Simulation summary

CH3CCHC(CH3)O_ads on molybdenum (110) / rev-vdW-DF2 / nearest-neighbour C_ads–Mo_surf distance: 2.20 Å / nearest-neighbour O_ads–Mo_surf distance: 2.10 Å / max. C-C bond length (adsorbate): 1.52 Å / intra-adsorbate C–O bond length: 1.41 Å